Calculations on IrSbTe in Pmn2_1, orthorhombic with DFT (PBEsol) yield an E_f of -0.42 eV/atom. With DFT (PBEsol), we obtain for Zr4WN5 in R-3m a D(E) averaged from about 0.2 eV below to about 0.2 eV above E_F of 0.386 states/eV per atom. With DFT (PBEsol), we obtain for Co4IrTa in F-43m, cubic (+1.5% biaxial strain parallel to (001)) a density of 13.98 g/cm^3, a mean NN distance of 2.445 Å, a minimum distance from Co to its nearest neighbors of 2.315 Å, a largest Co–ligand distance in the first coordination shell of 2.372 Å and a lattice strain Δd/d_0 of the (001) planes of -1.350 %. Calculations on WNiSb2 in P6_3/mmc, hexagonal with PET-OMat-S (machine-learned potential) yield a cell volume per atom of 19.0 Å³ per atom. Calculations on Lu5LaN6 in C2/m, monoclinic with r2SCAN meta-GGA yield an E_f of -1.92 eV/atom. With r2SCAN meta-GGA, we obtain for HfPd in P4/nmm (+3% biaxial strain in the (110) plane) a D(E) averaged from about 0.2 eV below to about 0.2 eV above E_F of 0.849 states/eV per atom, a ⟨v_F⟩ of 2.362 10⁵ m/s, a strain-induced change in total energy of 26.53 meV per atom and a direction-averaged in-plane stress σ_ip (positive for tension) of 7.159 GPa. Calculations on SnMnNa2Se4 in I-4, tetragonal with vdW-DF-cx (remark: doubtful: it includes the strain energy of another functional's geometry) yield an E_f of -0.66 eV/atom. Calculations on Al3Pd4Hf in R-3m, rhombohedral (-3% biaxial strain parallel to (0001)) with PET-OMAD-S (machine-learned potential) yield a strain-induced change in total energy of 15.72 meV per atom and a direction-averaged in-plane stress σ_ip (positive for tension) of -5.527 GPa. With HSE12s, we obtain for Hf2TlC in P63/mmc (-1.5% uniaxial strain along [0001]) a computed energy band gap of 0.00 eV. With HSE06+D3(BJ), we obtain for C4F12O5Sb2 in C2/c, monoclinic (3 GPa) (remark: without LO-TO splitting) a top zone-centre optical mode of 1715 cm^-1. Calculations on InCu2BaSe3S in Cm, monoclinic (under uniaxial strain of -3% in the [010] direction) with r2SCAN meta-GGA yield a largest Ba–ligand distance in the first coordination shell of 3.452 Å and an average Poisson strain of 1.348 %. With DFT (PBEsol), we obtain for Sn2BO3Br in P321, trigonal (in the unit cell of Pb2BO3Br) a bulk modulus K of 27 GPa. With optPBE-vdW, we obtain for NiPtAuZn in P4/mmm (no spin) a computed energy band gap of 0.00 eV. With DFT (PBEsol), we obtain for Mg4RbP3 in R-3m, rhombohedral a cell volume per atom of 23.7 Å³ per atom. Calculations on Bi2Si3O9 in P6_3/m, hexagonal (+1.5% biaxial strain parallel to (10-10)) with B3PW91 yield a computed minimum vertical band gap of 5.429 eV. Calculations on C17H22B10 in P-1, triclinic (6 GPa) with rVV10 (remark: doubtful: the cell isn't fully relaxed) yield a hole conductivity effective mass (directional harmonic mean) of 2.313 m_e. With MACE-MPA-0+D3(BJ) (machine-learned potential), we obtain for As3Cl14Br in I4/m, tetragonal an E_f of -0.66 eV/atom. Calculations on PoSbBr in P3m1, trigonal with CAM-B3LYP yield a computed energy band gap of 2.71 eV. Calculations on MnCuNaSe2 in Cm, monoclinic (ε_biax = +1.6% in the (001) plane, all other strains zero) with r2SCAN meta-GGA yield an effective mass of electrons of 0.20 m_e. With r2SCAN meta-GGA, we obtain for CsSrBr3 (cesium strontium bromide) in P4/mbm, tetragonal a median optical transition energy of 9.242 eV. With SevenNet-l3i5 (machine-learned potential), we obtain for Ni3Nb in R-3m, rhombohedral a softest optical mode frequency at q = 0 (negative if unstable) of 86.20 cm^-1. With HSE06 hybrid DFT, we obtain for Al2Ir2FeMnSc2 in P-4m2, tetragonal (remark: doubtful: it includes the strain energy of another functional's geometry) an E_f of -0.66 eV/atom. Calculations on BeO (beryllia) in Fm-3m, cubic with DFT-LDA yield a direction-averaged optical dielectric constant of 3.642, a polarization-averaged long-wavelength refractive index of 1.909 and a linear birefringence (e-ray index minus o-ray index) of 0.000. Measurements on BeO (P63mc) find an electronic permittivity of 2.95 (square of refractive index). Measurements on BeO (bromellite, P63mc) find a size of the birefringence of 0.015 (at 589 nm). Measurements on BeO (hexagonal, P63mc) find a refractive index of 1.719 (293 K). With r²SCAN+SOC, we obtain for Al3Ga4N4As3 in Imm2, orthorhombic a cell volume per atom of 15.0 Å³ per atom.